Relaxed structures from a DFT study of these cases:
- Rh in place of one Ni atom in the top plane of the Ni-terminated δ-Ni2Si(100) surface; axes b < a < c
- Rh in place of one Ni atom 0.7 Å below the Ni-terminated δ-Ni2Si(100) surface; axes b < a < c
- Rh in place of one Ni atom 3.8 Å below the Ni-terminated δ-Ni2Si(100) surface; axes b < a < c
- Rh in place of one Ni atom 4.4 Å below the Ni-terminated δ-Ni2Si(100) surface; axes b < a < c

They can include metastable forms, forms that only their symmetry keeps from distorting, and reference structures, such as a clean host or a free molecule. Many lattices were held, and may come from another functional. Learned potentials proposed many of the starting structures, and made any amorphous part.

A slab (39 Ni, 1 Rh and 20 Si atoms), relaxed in rev-vdW-DF2 with the first 24 atoms held:
60
Lattice="7.9554 0 0 -3.4654 6.5672 0 0 0 25.6" pbc="T T F"
Ni 0.833 1.489 5.5
Ni -0.9 4.773 5.5
Ni 3.056 2.662 6.145
Ni 1.323 5.945 6.145
Si 6.811 0.446 6.372
Si 5.078 3.729 6.372
Si 2.833 0.446 6.732
Si 1.101 3.729 6.732
Ni -0.922 2.662 6.958
Ni -2.655 5.945 6.958
Ni 4.811 1.489 7.603
Ni 3.078 4.773 7.603
Ni 1.412 1.794 8.006
Ni -0.321 5.078 8.006
Ni 7.145 0.622 8.652
Ni 5.412 3.905 8.652
Si 3.39 2.838 8.878
Si 1.657 6.122 8.878
Si -0.588 2.838 9.238
Si -2.321 6.122 9.238
Ni 3.167 0.622 9.464
Ni 1.434 3.905 9.464
Ni 5.39 1.794 10.109
Ni 3.657 5.078 10.109
Ni 0.824 1.484 10.524
Ni -0.909 4.768 10.524
Ni 3.054 2.659 11.144
Ni 1.32 5.947 11.144
Si 6.816 0.448 11.386
Si 5.083 3.732 11.386
Si 2.828 0.444 11.752
Si 1.096 3.728 11.752
Ni -0.916 2.666 12.019
Ni -2.647 5.95 12.02
Ni 4.804 1.487 12.595
Ni 3.07 4.77 12.579
Ni 1.385 1.783 13.021
Ni -0.346 5.064 13.021
Ni 7.136 0.621 13.649
Ni 5.405 3.902 13.649
Si 3.389 2.841 13.873
Si 1.657 6.121 13.873
Si -0.65 2.808 14.341
Si -2.38 6.093 14.339
Ni 3.126 0.602 14.433
Ni 1.393 3.885 14.429
Ni 3.601 5.05 15.05
Ni 5.321 1.761 15.087
Ni 0.878 1.502 15.558
Ni -0.865 4.806 15.557
Ni 2.999 2.649 16.079
Ni 1.278 5.909 16.078
Ni -0.948 2.652 16.716
Si 2.79 0.425 16.775
Si 6.699 0.396 16.843
Si 1.072 3.716 16.764
Si 4.971 3.669 16.843
Ni -2.717 5.915 16.753
Ni 3.011 4.74 17.424
Rh 4.73 1.449 17.623

A slab (39 Ni, 1 Rh and 20 Si atoms), relaxed in rev-vdW-DF2 with the first 24 atoms held:
60
Lattice="7.9554 0 0 -3.4654 6.5672 0 0 0 25.6" pbc="T T F"
Ni 0.833 1.489 5.5
Ni -0.9 4.773 5.5
Ni 3.056 2.662 6.145
Ni 1.323 5.945 6.145
Si 6.811 0.446 6.372
Si 5.078 3.729 6.372
Si 2.833 0.446 6.732
Si 1.101 3.729 6.732
Ni -0.922 2.662 6.958
Ni -2.655 5.945 6.958
Ni 4.811 1.489 7.603
Ni 3.078 4.773 7.603
Ni 1.412 1.794 8.006
Ni -0.321 5.078 8.006
Ni 7.145 0.622 8.652
Ni 5.412 3.905 8.652
Si 3.39 2.838 8.878
Si 1.657 6.122 8.878
Si -0.588 2.838 9.238
Si -2.321 6.122 9.238
Ni 3.167 0.622 9.464
Ni 1.434 3.905 9.464
Ni 5.39 1.794 10.109
Ni 3.657 5.078 10.109
Ni 0.818 1.475 10.525
Ni -0.919 4.768 10.525
Ni 3.048 2.66 11.137
Ni 1.317 5.941 11.138
Si 6.813 0.441 11.396
Si 5.075 3.734 11.396
Si 2.822 0.441 11.75
Si 1.09 3.724 11.751
Ni -0.923 2.662 12.018
Ni -2.648 5.949 12.059
Ni 4.793 1.481 12.579
Ni 3.064 4.765 12.585
Ni 1.382 1.781 13.013
Ni -0.349 5.062 13.012
Ni 7.137 0.609 13.659
Ni 5.397 3.909 13.658
Si 3.387 2.833 13.888
Si 1.65 6.123 13.885
Si -0.664 2.799 14.334
Ni 3.113 0.594 14.426
Ni 1.392 3.883 14.417
Si -2.401 6.081 14.425
Ni 5.321 1.76 15.059
Ni 3.567 5.032 15.073
Ni 0.873 1.563 15.526
Ni -0.813 4.767 15.523
Ni 3.004 2.635 16.107
Ni 1.274 5.921 16.103
Si 2.845 0.45 16.769
Ni -0.991 2.63 16.754
Si 1.039 3.699 16.751
Si 6.654 0.381 16.86
Si 4.93 3.634 16.864
Rh -2.686 5.926 16.918
Ni 4.749 1.454 17.465
Ni 2.934 4.7 17.462

A slab (39 Ni, 1 Rh and 20 Si atoms), relaxed in rev-vdW-DF2 with the first 24 atoms held:
60
Lattice="7.9554 0 0 -3.4654 6.5672 0 0 0 25.6" pbc="T T F"
Ni 0.833 1.489 5.5
Ni -0.9 4.773 5.5
Ni 3.056 2.662 6.145
Ni 1.323 5.945 6.145
Si 6.811 0.446 6.372
Si 5.078 3.729 6.372
Si 2.833 0.446 6.732
Si 1.101 3.729 6.732
Ni -0.922 2.662 6.958
Ni -2.655 5.945 6.958
Ni 4.811 1.489 7.603
Ni 3.078 4.773 7.603
Ni 1.412 1.794 8.006
Ni -0.321 5.078 8.006
Ni 7.145 0.622 8.652
Ni 5.412 3.905 8.652
Si 3.39 2.838 8.878
Si 1.657 6.122 8.878
Si -0.588 2.838 9.238
Si -2.321 6.122 9.238
Ni 3.167 0.622 9.464
Ni 1.434 3.905 9.464
Ni 5.39 1.794 10.109
Ni 3.657 5.078 10.109
Ni 0.827 1.486 10.532
Ni -0.911 4.766 10.53
Ni 3.063 2.666 11.145
Ni 1.322 5.946 11.121
Si 6.806 0.444 11.385
Si 5.086 3.734 11.401
Si 2.825 0.447 11.745
Si 1.096 3.724 11.745
Ni -0.9 2.656 12.018
Ni -2.649 5.967 12.017
Ni 4.786 1.439 12.598
Ni 3.022 4.782 12.598
Ni 1.398 1.788 13.042
Ni -0.267 5.108 13.021
Ni 7.145 0.623 13.629
Rh 5.397 3.899 13.74
Si 3.341 2.814 13.916
Si 1.662 6.125 13.969
Si -0.601 2.781 14.38
Si -2.376 6.146 14.379
Ni 3.131 0.606 14.508
Ni 1.4 3.887 14.507
Ni 5.379 1.659 15.126
Ni 3.538 5.147 15.125
Ni 0.887 1.519 15.625
Ni -0.814 4.819 15.612
Ni 3.024 2.647 16.151
Ni 1.289 5.929 16.205
Si 2.816 0.441 16.839
Ni -0.954 2.647 16.782
Si 1.086 3.72 16.838
Si 4.997 3.687 16.793
Ni -2.686 5.929 16.782
Si 6.718 0.398 16.907
Ni 4.757 1.497 17.491
Ni 3.053 4.726 17.491

A slab (39 Ni, 1 Rh and 20 Si atoms), relaxed in rev-vdW-DF2 with the first 24 atoms held:
60
Lattice="7.9554 0 0 -3.4654 6.5672 0 0 0 25.6" pbc="T T F"
Ni 0.833 1.489 5.5
Ni -0.9 4.773 5.5
Ni 3.056 2.662 6.145
Ni 1.323 5.945 6.145
Si 6.811 0.446 6.372
Si 5.078 3.729 6.372
Si 2.833 0.446 6.732
Si 1.101 3.729 6.732
Ni -0.922 2.662 6.958
Ni -2.655 5.945 6.958
Ni 4.811 1.489 7.603
Ni 3.078 4.773 7.603
Ni 1.412 1.794 8.006
Ni -0.321 5.078 8.006
Ni 7.145 0.622 8.652
Ni 5.412 3.905 8.652
Si 3.39 2.838 8.878
Si 1.657 6.122 8.878
Si -0.588 2.838 9.238
Si -2.321 6.122 9.238
Ni 3.167 0.622 9.464
Ni 1.434 3.905 9.464
Ni 5.39 1.794 10.109
Ni 3.657 5.078 10.109
Ni 0.818 1.481 10.547
Ni -0.941 4.75 10.515
Ni 3.063 2.665 11.142
Ni 1.332 5.95 11.101
Si 6.798 0.439 11.422
Si 5.071 3.725 11.442
Si 2.809 0.457 11.72
Si 1.098 3.704 11.722
Ni -0.928 2.646 12.049
Ni -2.672 5.95 12.048
Ni 4.774 1.452 12.626
Ni 3.027 4.764 12.626
Ni 1.427 1.802 13.066
Rh -0.285 5.097 13.075
Ni 7.162 0.632 13.675
Ni 5.397 3.899 13.706
Si 3.404 2.846 13.967
Si 1.699 6.145 14.045
Si -0.62 2.821 14.386
Si -2.354 6.107 14.386
Ni 3.134 0.644 14.602
Ni 1.434 3.866 14.602
Ni 5.371 1.767 15.112
Ni 3.622 5.081 15.112
Ni 0.872 1.511 15.623
Ni -0.887 4.78 15.69
Ni 3.023 2.647 16.196
Ni 1.253 5.91 16.244
Ni -0.955 2.616 16.827
Ni -2.712 5.946 16.826
Si 2.787 0.448 16.897
Si 6.687 0.382 16.9
Si 1.076 3.693 16.897
Si 5 3.69 16.871
Ni 4.75 1.48 17.502
Ni 3.036 4.731 17.502
